First-principles data

Formula  Symmetry  Case  Method  Remark  Result
α-quartz SiO2  P3221  interstitial Li  DD-RSH-CAM  a lower state may be missing; a further charge may be stable; this method missed its lab check  most positive stable charge state 1 e; minimum stable charge q_min 0.00 e
the second intermediate in the aqueous cleavage of the Si-O bond of Si(NH2)3-OSiH3 (a cluster model of silicon oxynitride) by HF2⁻  -  3 further explicit waters, etchant at 1 mol/L, associative path; at this point: adduct  B3LYP-D4/C-PCM  -  interatomic distance r(Si-O) for the bond to the departing group 1.773 Å; interatomic distance between Si and F in the new bond 1.767 Å; entering group–reaction centre–leaving group bond angle 179 degrees
aqueous cleavage of the Ge-Si bond of GeH-Si at a corner of a ten-atom cage cut from silicon and capped with H, as on a (111) face, with Si elsewhere (a cluster model of SiGe) by F⁻  -  3 further explicit waters, etchant at 1 mol/L, direct path with no adduct  ωB97M-V/C-PCM//B3LYP-D4  this method missed its lab check; ωB97M-V's barriers for Ge and SiGe are far above those from measured etch rates  activation free energy at 25 °C (largest rise from the reactants or any earlier minimum) 166.8 kJ mol⁻¹; log10 of the Eyring rate constant per bond (s⁻¹) at 25 °C and 1 M etchant -16.4
Al1 N1  -  N vacancy, net spin 1 μB at charge +2 and 0 μB at charge +1  HISS  such values missed their lab check  0 K emission peak width (FWHM) for capture of a CBM electron by the +2 charge state 0.56 eV
interstitial hydrogen in amorphous indium gallium zinc oxide (In:Ga:Zn = 3:1:2)  -  168-atom sample no. 6, Fermi level at the conduction band minimum, against ½H2  HSE06 (relaxed in HSE06)  a learned potential made the glass; not checked against measurements  E_f at the most stable site (q = +1) -1.07 eV; energy of formation at the most favourable site (charge -1, only the hydride included at -1) 0.94 eV
bare monoclinic HfO2(-111)  -  C atom (in C6H16NSi; bonded to 3 H and C; one of 4 alike) of reacted SiH3(NiPr2) (split into C6H16NSi (on O) and H (on Hf)), coverage 0.76 per nm²  r2SCAN ΔSCF on r2SCAN+rVV10 geometries  not checked against measurements; other products may be lower  C 1s binding energy shift relative to C bonded to 3 H and C in gas-phase SiH3(NiPr2) -0.16 eV; ΔBE_initial-state(C 1s) vs. C bonded to 3 H and C in SiH3(NiPr2)(g) 0.85 eV; core-hole screening contribution to the C 1s binding energy shift with respect to C bound to 3 H and another C in gaseous SiH3(NiPr2) -1.01 eV
a-InGaZnO4 (low density, 4.75 g/cc)  -  O atom (of a hydroxyl; neighbours Ga at 1.98 Å (which has 4 O), In at 2.32 Å (5 O); H at 0.962 Å; 0.96 Å from the defect) at interstitial H (charge -1; as a hydroxyl; nearest metals Ga at 2.6 Å, In at 2.9 Å, In at 3.0 Å, Ga at 3.8 Å and Zn at 3.8 Å)  r²SCAN  not checked against measurements; a learned potential made the glass; metals trap two of the electrons, and in HSE06 such forms are almost never as stable as charge +1; without the cell's charged background, about 0.2 eV higher per unit of positive charge; with the core hole its sign may differ  ΔE_B(O 1s, initial state) with respect to the pristine-film O average -0.10 eV; initial-state ΔBE(O 1s) vs. the same atom without the defect -0.36 eV
isolated neutral C–O atom pair  -  lowest electronic state found, spin-unrestricted  scalar-relativistic r2SCAN  spin-contaminated, so the true ground state's may differ  net unpaired electron count at an internuclear distance of 0.35 Å 0.00; net unpaired electron count at an internuclear distance of 0.4 Å 0.00
a single Cu adatom on Mo(110) with Sb in a quarter of its top layer  -  -  r2SCAN+rVV10  a lower site may have been missed; the added element's arrangement is assumed  ΔE for adatom–surface atom exchange -0.908 eV
gaseous Sb4  -  name: tetraantimony  PBE0-D3(BJ)//ωB97X-D3(BJ)  not checked against measurements  vertical ionisation energy (VIE) 7.98 eV; adiabatic ionization energy 7.60 eV; adiabatic electron affinity (EA_a) 0.79 eV; negative-ion vertical detachment energy 1.41 eV
coherent, periodic (001) multilayer of perovskite-phase SrTiO3 and CaTiO3  -  1 and 1 cation planes in turn, stress-free, space group Pmc21, pseudocubic axes a ≤ b  r2SCAN+rVV10  not checked against measurements; the cell is polar, so this may be a frozen ferroelectric's response; omits the quantum motion that keeps real SrTiO3 non-polar  polarization estimated from nominal ionic charges 15.7 μC/cm²
gas-phase electron-impact dissociative ionization InFCl + e⁻ → F⁺ + InCl + 2e⁻  -  -  B2GP-PLYP-D3(BJ)//ωB97X-D3(BJ)  not checked against measurements  0 K thermochemical threshold energy 19.96 eV